V at the Cu(111)/TaN(0001) coincidence interface with N-terminated WC-type TaN, 1 solute per 0.66 nm², 4:3 surface unit cell match, twist angle 30°, TaN strain -0.6% and -0.6% | RPBE (remark: not checked against measurements; an idealized interface, with no sites tried inside the TaN; the two sides sheared, so it depends on the coverage) | energy change on moving the solute from a substitutional site in bulk Cu to the most stable segregation site: -2.81 eV
Al(OH)₂(H₂O)-NH₂ + Br₂ reaction in water (Al–N bond oxidation, cluster model of AlN), with 3 extra water molecules treated explicitly, 1 mol L⁻¹ etchant, oxidation via a multistep mechanism | r2SCAN-D4/SMD//B3LYP-D4 (remark: this method missed its lab check; no saddle was found, so a constrained structure stands in for it; includes the metal's uptake of water; the metal may hold too few waters) | G(TS2) − G(separated reactants) for the Br–Br bond-breaking step at 25 °C: 37.0 kJ mol⁻¹
non-crystalline In–Ga–Zn oxide with [In]:[Ga]:[Zn] = 1:4:1, H atom (of a hydroxyl; nearest O at 0.969 and 1.97 Å; its O has Ga at 1.94 Å (which has 5 O), Ga at 1.95 Å (5 O)) at interstitial H (charge +1; as a hydroxyl; nearest metals Ga at 2.5 Å, Ga at 2.6 Å, Ga at 2.6 Å, Ga at 3.1 Å and Ga at 3.2 Å) | DFT-r2SCAN (remark: such values missed their lab check, which had only other elements; a learned potential made the glass) | ²H QCC (C_Q): 0.280 MHz | EFG asymmetry parameter η: 0.03
F dopant at the O site of amorphous In-Zn-O with cation ratio In:Zn = 1:3 | DFT-HSE06 (remark: a learned potential made the glass; not checked against measurements; a lower hop is often missed; one hop doesn't show how mobile it is) | σ(E_a) over sites, lowest single hop of F, q = +1: 0.50 eV
GaAs, substitutional Mn impurity at the Ga site (Mn_Ga), spin-5/2 center with charge -1 and near-T_d symmetry | PBEsol on HSE06 geometries | total arsenic spin population: 0.35 electrons | total gallium spin population: 0.27 electrons | total manganese spin population: 4.38 electrons
reaction TaH2(NH2)Cp2* → TaH2Cp2* + NH2* on N-terminated ε-TaN(10-11) | RPBE//rev-vdW-DF2 (remark: this method puts whole depositions too far uphill; an adsorbate's ring lies on the surface, and has nearly left its metal) | surface reaction energy ΔE, each adsorbate in its own cell: -0.98 eV
adsorbate-free Mo(110), surface Mo atom (bonded to 10 Mo, and to 2 C and Co of the adsorbate; 0.1 Å below the adsorbate-free surface's top heavy atom; one of 2 alike) beside intact adsorbed dicobalt hexacarbonyl tert-butylacetylene, coverage = 0.65/nm2 | r2SCAN on r2SCAN+rVV10 geometries (remark: partly dissociated, with a bond stretched by over 18%) | initial-state Bader charge of Mo (no core hole): 0.28 e | Bader charge of Mo with the core hole (hole charge included): -0.19 e | spread of initial-state Mo 3d5/2 binding-energy shifts over like sites (maximum minus minimum): 0.13 eV
a single F adatom on Au(100) | RPBE (remark: not checked against measurements) | atomic adsorption energy with respect to the isolated atom (negative means binding): -2.800 eV
HfZrO₄ (space group No. 7), Ta–Al complex (Ta_Hf–Al_Zr), polar orthorhombic phase, Hf and Zr in alternate (001) planes, charge +1, spin 1/2, about C1 symmetry, nucleus: Al with 6 O at 1.92 to 1.98 Å, part of the defect, 1.96 Å from the atom with the most spin | r2SCAN on HSE06 geometries (remark: a lower, rearranged state exists; the isotropic part lacks core polarization) | ²⁷Al isotropic hyperfine coupling constant: -24.3 MHz | ²⁷Al anisotropic hyperfine constant b (A∥ = a + 2b): 0.77 MHz
clean wurtzite ZnO(101̄0), ordered monolayer of the sulfonic acid C18H38O3S (R-SO3H → RSO3* + H*, R = octadecyl, H* on a surface anion), coverage 3.98 molecules nm⁻², 2 per surface cell | r2SCAN+rVV10 on rev-vdW-DF2 geometries (remark: this kind of calculation missed its lab check; such changes were mostly too negative) | work function shift ΔΦ on coating (vacuum-level step, excluding band bending): -0.03 eV
C DB backed by three Si atoms near the 4H-SiC(0001)/Al₂O₃ interface, 0.9 Å into the 4H-SiC from interface 2, the C face, (000-1), of 4H-SiC against Al2O3, total charge 0, reaction: C-H + H′2 → C-H′ + HH′ | DFT-HSE06 (remark: one path at one site in one model; this method missed its lab check) | energy of reaction (final minus initial state): -0.01 eV
a bilayer of WSiGeN4 (N-Si-N-W-N-Ge-N from the bottom) in AbBcBbA CbBaBbC stacking, sites lettered from the bottom, anions in capitals | HSE06 on r2SCAN+rVV10 geometries (remark: not checked against measurements) | calculated energy band gap: 1.72 eV
an extra Sb atom in amorphous sp²-bonded BN, charge -1, mean over cells' lowest sites | DFT-r2SCAN (remark: the glass is a bond-switching model; the guest binds to a flaw of the glass in some cells; an electronic state is unsure) | atoms-in-molecules (AIM) charge on Sb: 0.32 e | net spin magnetization: 0.0 μ_B
α-cristobalite SiO2(101) with 4.9 single silanols per nm², band of the bend of CH bonded to two C and Ru (mixed with the C-C stretch of CH bonded to two C and Ru; the 3rd highest in wavenumber of 5 such; 2 modes per cell) at the reacting site before the step O-Ru(C5H5)* + H2O + H2O → O-Ru(OH)* + CpH + H2O (earlier: RuCp2 binds at O-H and loses Cp as CpH), 1.6 nm² cell | rev-vdW-DF2 (remark: such values missed their lab check in r2SCAN+rVV10) | intensity-weighted band centre (harmonic): 1027 1/cm
HfC (space group No. 225), Cd diffusion by exchange with a vacancy, substitutional on the C site, paired with a C vacancy, chemical potentials limited by the elemental phases or spontaneous vacancy formation, competing compounds neglected | RPBE on r2SCAN geometries (remark: the same calculation in r2SCAN missed its lab check; diffusion in real samples may be far faster) | E_a for diffusion, equilibrium c_v, Hf-rich: 3.42 eV | E_a for diffusion, equilibrium c_v, C-rich: 4.54 eV
gaseous Se(tBu)2, name: bis(tert-butyl)selenium | binary-encounter-Bethe (BEB) theory on G0W0 levels//ωB97X-D3(BJ) (remark: not checked against measurements) | total ionization cross section at an incident electron energy of 8 eV: 0.0275 Å² | total ionization cross section at an incident electron energy of 10 eV: 0.691 Å² | total ionization cross section at an incident electron energy of 12 eV: 1.79 Å² | total ionization cross section at an incident electron energy of 15 eV: 4.81 Å² | total ionization cross section at an incident electron energy of 20 eV: 11.4 Å² | total ionization cross section at an incident electron energy of 30 eV: 20.7 Å²
a-Ga-Zn-O (cation ratio Ga:Zn = 5:1), O atom (neighbours Ga at 1.81 Å (which has 4 O), Ga at 1.89 Å (5 O), Ga at 1.96 Å (5 O); 2.74 Å from the defect) at an O vacancy holding one H (charge +1; as H on metal; the missing O was bonded to 3 Ga; nearest metals Ga at 1.9 Å, Ga at 2.0 Å, Ga at 2.1 Å, Ga at 3.0 Å and Ga at 3.5 Å) | LAK on r2SCAN geometries (remark: such values missed their lab check; a learned potential made the glass) | NQCC C_Q for ¹⁷O: 4.05 MHz | EFG asymmetry parameter η: 0.30
B2 RuAl (space group Pm-3m), S on Ru's site | DFT-r2SCAN (remark: not checked against measurements) | relaxation volume: 5.3 Å^3 | rate of change of formation energy with (001) in-plane biaxial tensile strain: -79 meV/% | strain derivative of the defect formation energy under uniaxial tension along [100]: -27 meV/%
Ge, Hg on a lattice site (Hg_Ge), at the measured lattice, charge 0, spin 1, about C3v symmetry, nucleus: Ge with 3 Ge at 2.43 Å and 1 Hg at 2.50 Å, 2.5 Å from the atom with the most spin | DFT-HSE06 (remark: the ground state is unsure; probably depends on the cell's size; sensitive to the k-mesh; rough, as it's sensitive to the k-mesh; the isotropic part lacks core polarization) | ⁷³Ge isotropic HF parameter a: 5.79 MHz | b(⁷³Ge) (hyperfine tensor with A∥ = a + 2b): 0.24 MHz
H_i defect in amorphous In-Zn oxide, cation ratio In:Zn = 1:5 | DFT-HSE06 (remark: a learned potential made the glass; not checked against measurements; some of its traps are shallow in r2SCAN, and may ionise in a larger cell) | inter-site SD of the energy change on going from the hydride to a hydroxyl beside two trapped electrons at net charge -1: 0.45 eV
Re substituting for Ni in amorphous Ni₅₅W₄₅, site average | DFT-r2SCAN (remark: not checked against measurements; a learned potential made the glass) | E_sub (vs. bulk Re and bulk Ni): 0.25 eV
a 2-atom Sn cluster on Si(111), with one CH3 on each top Si atom, lowest form found, unreacted with the surface | DFT-PBEsol (remark: the same calculation in r2SCAN+rVV10 missed its lab check; the program warned about an electronic state) | binding energy per atom relative to free atoms (positive = bound): 1.49 eV
alpha-Al2O3 (space group R-3c), N on O's site next to Zn on Al's site, charge -1, spin 1/2, about C1 symmetry | r2SCAN on HSE06 geometries | total aluminum spin population: 0.00 electrons | total nitrogen spin population: 0.77 electrons | total oxygen spin population: 0.17 electrons | total zinc spin population: 0.05 electrons
decomposition of adsorbed SiBr₃N(CH₃)₂ to adsorbed SiBr₂N(CH₃)₂ and adsorbed Br on silicon-terminated HfSi(210) (indexed with b < c < a) | optB88-vdW//rev-vdW-DF2 (remark: the same calculation in rev-vdW-DF2 missed its lab check; the saddle is mainly another motion than the bond's breaking) | E_TS − E_IS, with the adsorbed reactant as initial state: 0.16 eV | transition-state energy relative to the gas-phase reactant: -1.07 eV
TiB2 (space group P6/mmm), interstitial Re | RPBE on r2SCAN geometries (remark: not checked against measurements; may not be converged with the cell's size; it pushes an atom of B off its site) | solution energy of Re relative to bulk Re: 12.36 eV
3C-SiC (space group No. 216), substitutional Mo impurity at the Si site (Mo_Si), 3C polytype, charge +1, spin 1/2, about D2d symmetry, nucleus: C with 4 Si at 1.88 to 1.89 Å, 3.63 Å from the atom with the most spin, mean of 4 alike | r2SCAN on HSE06 geometries (remark: in a test radical the isotropic part was over 25% off the all-electron value) | ¹³C Fermi contact term a: -1.15 MHz | anisotropic ¹³C HFC A_aniso (A∥ = A_iso + 2A_aniso): 0.17 MHz
ZnSe, substitutional Al impurity at the Zn site (Al_Zn), lowest-energy configuration for each charge state | DD-r2SCAN (remark: not checked against measurements) | Ω_rel for q = +1 with E_F at the valence-band maximum: 3.5 Å^3 | relaxation volume in charge state +1 with the Fermi level at the conduction band minimum: 14.7 Å^3 | slope of defect formation energy vs. (001) biaxial tensile strain, charge state +1, Fermi level at VBM: -12 meV/% | slope of defect formation energy vs. tensile strain, uniaxial stress along [110], charge +1, Fermi level at the valence band edge: -6 meV/%
reaction Al(Me-amd)I* → AlI* + Me-amd* on Al/Cu-terminated θ-CuAl2(101), Me-amd: N,N'-dimethylacetamidinate | rev-vdW-DF2 (remark: this method puts whole depositions too far uphill) | surface reaction energy ΔE, each adsorbate in its own cell: 0.27 eV
(010) YF₃ with one additional YF₃ unit, reaction Y* + 3 F* + 2 HCl(g) → YFCl2(g) + 2 HF(g) at the added Y atom (originally bonded to 6 F), 1.66 nm² surface cell | rev-vdW-DF2//r2SCAN+rVV10 (remark: r2SCAN+rVV10 missed its lab check on which materials etch) | overall reaction energy, normalized per atom removed: 3.17 eV
the gas-phase ligand exchange SiF4 + BCl3 → SiClF3 + BCl2F | CCSD(T)//ωB97X-D3(BJ) (remark: not checked against measurements) | activation enthalpy ΔH‡ at 298 K for the singlet pathway from isolated reactants: 124.7 kJ mol⁻¹
a-In-Zn-O (cation ratio In:Zn = 2:1), In atom (bonded to 5 O and 1 H; to 6 O without the defect; 1.97 Å from the defect) at an O vacancy holding one H (charge +1; as H on metal; the missing O was bonded to 3 In and 1 Zn; nearest metals Zn at 2.0 Å, In at 2.1 Å, In at 2.2 Å, In at 2.8 Å and In at 3.5 Å) | DFT-r2SCAN (remark: not checked against measurements; a learned potential made the glass; without the cell's charged background, about 0.2 eV higher per unit of positive charge; with the core hole its sign may differ) | initial-state In 1s core-level binding energy shift relative to the In average in the defect-free film: -0.10 eV | initial-state indium 1s core-electron binding energy minus that of the same atom without the defect: 0.60 eV
gaseous GeMe3(OSiMe3), name: trimethyl(trimethylsiloxy)germane | binary-encounter-Bethe (BEB) theory on G0W0 levels//ωB97X-D3(BJ) (remark: not checked against measurements) | total ionization cross section at an incident electron energy of 10 eV: 0.0128 Å² | total ionization cross section at an incident electron energy of 12 eV: 0.750 Å² | total ionization cross section at an incident electron energy of 15 eV: 3.38 Å² | total ionization cross section at an incident electron energy of 20 eV: 10.1 Å² | total ionization cross section at an incident electron energy of 30 eV: 19.4 Å² | total ionization cross section at an incident electron energy of 50 eV: 26.6 Å²